Within HSE06 on r2SCAN+rVV10 geometries, vacancy-compensated Ce-doped zinc-blende ZnO (Ce on 2.08% and vacancies on 2.08% of cation sites) (zero stress, one Zn₄₆CeO₄₈ special quasirandom structure (SQS)) (remark: this method missed its lab check) is found to have a calculated band gap (counting any defect levels) of 2.54 eV.

Within r2SCAN+rVV10, a (111)-stacked superlattice of perovskite-structured BaTiO₃ and BaSnO₃ (layers 2 and 2 cation planes thick, unstressed R3̄m cell, pseudo-cubic axes ordered a ≤ b ≤ c) (remark: this method missed its lab check; its symmetry isn't settled) is found to have a soft-mode frequency along a of 16 cm-1, a soft-mode frequency along b of 16 cm-1, a soft-mode frequency along c of 16 cm-1, a soft-mode share of the ionic permittivity along a of 0.99, a soft-mode share of the ionic permittivity along b of 0.99 and a soft-mode share of the ionic permittivity along c of 0.99.

A pair made of interstitial F and Hf substituting for Zr in baddeleyite (zirconium oxide) (net charge -1 e) was studied in r²SCAN, where its Bader charge of O (mean over 2 atoms 1.5 Å from the defect's centre) equals -1.29 e, its Bader charge of Zr (one atom 2.4 Å from the defect's centre) equals 2.67 e, its Bader charge of O (one atom 2.5 Å from the defect's centre, the lower in value of 2 sorts there) equals -1.36 e, its Bader charge of O (one atom 2.5 Å from the defect's centre, the higher in value of 2 sorts there) equals -1.30 e, its Bader charge of Zr (one atom 2.6 Å from the defect's centre) equals 2.68 e and its Bader charge of O (one atom 2.8 Å from the defect's centre) equals -1.34 e.

The band of the antisymmetric Si-O stretch of O bonded to two Si (one mode per cell) at the reacting site before the step O-SiMe3* + ZrCp(NMe2)3 → O-Zr(C5H5)(NMe2)2* + SiMe3(NMe2) (earlier: SiMe3(NMe2) binds at O-H and loses NMe2 as HNMe2) on Q³ α-cristobalite SiO₂(101) surface (4.9 SiOH nm⁻²) (in-plane cell area of 1.6 nm²) was studied in PBEsol (remark: not checked against measurements; rough, from few k-points), where its infrared intensity (per cell, summed over both in-plane directions) equals 14 km/mol.

Within ωB97M-V//ωB97X-D3(BJ), the gas-phase dissociation BCpMe2⁻ → BMe2⁻ + Cp (remark: not checked against measurements) is found to have a dissociation energy at 0 K of 3.67 eV.

An isolated [110] wire in vacuum, 0.55 nm in diameter, of ditungsten nitride (#141) (12 atoms/cell, cell formula W₈N₄, 300 K, I ∥ wire axis) was studied in RPBE on rescaled r2SCAN geometries (remark: not checked against measurements; partly reconstructed from the ideal cut; functionals differ widely on its moments; its moments gain little, and may vanish with more k-points), where its ballistic conductance (Fermi level shifted by -0.2 eV) equals 0.821 G₀, its ballistic conductance (Fermi level shifted by -0.1 eV) equals 0.761 G₀, its ballistic conductance (Fermi level shifted by +0.1 eV) equals 1.00 G₀ and its ballistic conductance (Fermi level shifted by +0.2 eV) equals 0.666 G₀.

the reaction Ni(CH2CHCH2)2* → Ni(CH2CHCH2)* + CH2CHCH2* on Ni-terminated δ-Ni2Si(100) (axes b < a < c) precovered with 13.4 Si per nm² (in-plane cell area 1.05 nm²) was studied in optB88-vdW//rev-vdW-DF2 (remark: the same calculation in rev-vdW-DF2 missed its lab check on clean surfaces' barriers; the surface itself rearranges), where its activation barrier from the adsorbed reactant equals 0.14 eV and its energy of the transition state relative to the gas-phase reactant equals -2.70 eV.

An O atom (neighbours Zn at 1.88 Å (which has 4 O), Zn at 1.95 Å (4 O), In at 2.14 Å (4 O); 2.34 Å from the defect) at an O vacancy with one H 2.6 Å away (charge -1; as H on metal; the missing O was bonded to 2 In and 2 Zn; the metals nearest to the vacant site are In at 1.6 Å, In at 1.9 Å, Zn at 2.6 Å, Zn at 2.7 Å and Zn at 2.9 Å) in a-In–Ga–Zn–O with cation ratio In:Ga:Zn = 5:1:6 was studied in HSE06 on r2SCAN geometries (remark: such values missed their lab check; a learned potential made the glass; it may ionize in a larger cell; metals trap two of the electrons, and in HSE06 such forms are almost never as stable as charge +1), where its quadrupole coupling C_Q of ¹⁷O equals 4.48 MHz and its field-gradient asymmetry η equals 0.36.

A C atom (in C6H5CoO; bonded to H, 2 C and Co, and to Cu of the surface; one of 2 alike) of the adsorbed product of the step CoCp(CO)2 → Co(C5H5)(CO)* + CO* on bare Cu(110) (coverage 0.93 per nm²) was studied in RPBE ΔSCF on r2SCAN+rVV10 geometries (remark: not checked against measurements; the product may have lower forms), where its core-level C 1s binding-energy shift (relative to C bonded to H, 2 C and Co in gaseous CoCp(CO)2, after adding the adsorbate-free surface's work function) equals -1.89 eV.

Within LDA + Kubo-Greenwood on PBEsol geometries, random substitution of aluminum by cobalt in aluminium (#225) (c = 12.0/100 per lattice site, FM starting guess, static ions, averaged over current directions, 1/ρ = 1/ρ_↑ + 1/ρ_↓) (remark: spin mixing could raise it) is found to have a residual resistivity of 40.9 μΩ cm and a residual resistivity per defect concentration of 3.4 μΩ cm per % of sites.

Within rev-vdW-DF2, an antiparallel bilayer of CdI2-type PbBr2 in AbC AcB stacking (sites lettered from the bottom, anions in capitals) (remark: not checked against measurements) is found to have a valence band maximum relative to the vacuum above of -7.126 eV and a conduction band minimum relative to the vacuum above of -4.463 eV.

Within r2SCAN+rVV10, the short-circuited W(110)/Pca2_1-Hf₀.₅Zr₀.₅O₂(001)/W(110) heterostructure (8 cation planes thick, ordered alloy, bcc W strained to fit the film, abrupt single-domain model, polarization counted from cubic fluorite, with W in place of all the outermost cations and 1 O added for each outermost cation at its top interface, polarized away from the top interface) (remark: not checked against measurements; the film became distorted at an interface) is found to have a shift of the top interface's electron barrier from the stoichiometric interface's of 0.90 eV.

the aqueous oxidation of the Si-H bond of Si(SiH₃)₂F-H (a cluster model of silicon) by H₂O₂ with HCl (multi-step oxidation pathway, 3 extra explicit waters, 1 mol L⁻¹ pre-associated etchant) was studied in PBE0-D3(BJ)/SMD//B3LYP-D4 (remark: this method missed its lab check), where its Gibbs energy of the reactant complex relative to the separated reactants (25 °C) equals 12.4 kJ/mol, its Gibbs energy of the intermediate relative to the separated reactants (adduct, 25 °C) equals 65.8 kJ/mol, its Gibbs energy of the second transition state relative to the separated reactants (H-O forms, Si-H breaks and O-O breaks, 25 °C) equals 104.1 kJ/mol and its Gibbs energy of the product complex relative to the separated reactants (25 °C) equals -426.3 kJ/mol.

A pair made of interstitial H and Re substituting for W in 2H-tungsten(IV) selenide (2H polytype, experimental lattice, charge 0, C2v symmetry) was studied in RPBE, where its mean distance from H to 2 W neighbours (for the defect's H) equals 1.833 Å.

One Ar atom in amorphous SnO2 (at one cell's lowest site, centred 1.42 Å from the nearest atom of the undisturbed glass, closest contact Ar to O 2.47 Å) was studied in rev-vdW-DF2 on r2SCAN+rVV10 geometries (remark: not checked against measurements; a learned potential made the glass; bonds of the glass change), where its solution energy (from the free gas, negative if bound) equals 2.23 eV.

Within DD-PBE0 on HSE06 geometries, a pair made of Mg substituting for Ga and Fe substituting for Ga in beta-gallia (#12) (charge -1, spin 5/2, on the Ga site with 6 O at a mean 2.00 Å and the Ga site with 6 O at a mean 2.00 Å, about C1 symmetry, nucleus: O with 2 Ga at 1.83 to 1.84 Å and 1 Fe at 1.98 Å, 1.98 Å from the atom with the most spin) is found to have an isotropic ¹⁷O hyperfine coupling a of -15.7 MHz, an axial ¹⁷O hyperfine coupling b (A∥ = a + 2b) of -1.98 MHz, a quadrupole coupling eQVzz/h of ¹⁷O of 5.90 MHz and a net spin on the atom (in its Voronoi cell) of 0.098 electrons.

a ferroelectric Pca2_1 Hf₀.₅Zr₀.₅O₂(001) film sandwiched between N-terminated TiN(111) electrodes under short-circuit conditions (t = 8 cation layers, ordered alloy, B1 TiN strain-matched to the film, abrupt monodomain model, P = 0 for cubic fluorite, 1/2 excess O per outermost cation at the top interface, P pointing from top to bottom) was studied in r2SCAN+rVV10 (remark: the same calculation in HSE06 missed its lab check; an electrode reconstructed), where its electron barrier (interface that the polarization points away from) equals 3.20 eV, its electron barrier (interface that the polarization points toward) equals 4.42 eV, its hole barrier (interface that the polarization points away from) equals 1.45 eV and its hole barrier (interface that the polarization points toward) equals 0.23 eV.

the gas-phase dissociation LaH(iPr)2⁻ (rearranged) → La(iPr)2⁻ + H was studied in ωB97M-V//ωB97X-D3(BJ) (remark: not checked against measurements), where its dissociation energy at 0 K equals 2.86 eV.

Within HSE06 on r2SCAN geometries, an O atom (bonded to 3 Ga; 2.48 Å from the defect) at interstitial H (charge -1; as H on metal; nearest metals Ga at 1.6 Å, Zn at 2.1 Å, Ga at 2.3 Å, Ga at 2.9 Å and Ga at 3.1 Å) in amorphous Ga-Zn oxide (Ga:Zn = 2:1) (remark: such values missed their lab check; a learned potential made the glass; usually not the lowest form at this charge; includes a lasting rearrangement of the glass) is found to have a quadrupole coupling C_Q of ¹⁷O of -4.64 MHz.

the decomposition of surface-bound NH₃ to surface-bound NH₂ and H on Mo(321) with 9.0 coadsorbed CO per nm² (in-plane cell area 1.11 nm²) was studied in rev-vdW-DF2 (remark: this method missed its lab check on clean surfaces' barriers; the layer has a lower arrangement that the search missed; the search may have missed a lower arrangement of the layer; any barrier to entering the layer is left out), where its energy of the transition state relative to the gas-phase reactant equals -0.24 eV.

A pair made of interstitial N and substitutional C in diamond cubic elemental silicon (N↑ − N↓ equivalent to 0 μB at q = +1 and 1 μB at q = 0) was studied in HISS + one-dimensional multiphonon theory with HSE06 coupling (remark: the carrier changes its orbital on the way; such values missed their lab check badly, and real capture can be far faster), where its direct multiphonon capture cross-section at 300 K (hole capture at charge 0) equals 3e-16 cm².

The reaction HF(g) → HF(surface, split or whole) on initially bare rutile GeO2(110), after adsorbing 5.6 HF per nm² (1.07 nm² cell) was studied in rev-vdW-DF2//r2SCAN+rVV10 (remark: not checked against measurements; sensitive to the slab's thickness), where its mean reaction energy (from zero up to this coverage) equals -1.37 eV and its mean reaction energy (from 3.7 per nm² up to this coverage) equals -1.18 eV.

Within HSE06 on r2SCAN geometries, an O atom (bonded to 3 In; 3.11 Å from the defect) at an O vacancy (charge 0; the missing O was bonded to 1 In and 2 Ga; nearest metals Ga at 1.5 Å, In at 1.9 Å, Ga at 2.4 Å, In at 3.2 Å and Ga at 3.6 Å) in amorphous In-Ga oxide (In:Ga = 1:2) (remark: such values missed their lab check; a learned potential made the glass) is found to have a quadrupole coupling C_Q of ¹⁷O of 4.32 MHz.

Within ωB97X-D3(BJ), the reactant complex of the gas-phase protolysis ScCp3 + N2H4 → Sc(NH2NH)Cp2 + CpH (singlet state) is found to have a Sc-C distance (bond that the reaction breaks) of 2.43 Å, a Sc-C Mayer bond order (bond that the reaction breaks) of 0.80, a H-N distance (bond that the reaction breaks) of 1.03 Å, a H-N Mayer bond order (bond that the reaction breaks) of 0.89, a Sc-N distance (bond that the reaction forms) of 2.30 Å and a Sc-N Mayer bond order (bond that the reaction forms) of 0.55.